DFT results

## orthorhombic Ag2PbSnTe3 in Pnma, orthorhombic
r2SCAN+rVV10 results
crystal density: 7.17 g/cm3
E_compound − E_competing phases: 84 meV per atom
energy of cohesion: 3.09 eV/atom